| Crystal | Symmetry | Functional | Density of states within about 0.2 eV of the Fermi level [states/eV per atom] |
|---|---|---|---|
| Au5Ir | #65 | r²SCAN-L | 0.609 |
| PbSnGe2 | #26 | rSCAN | 0.060 |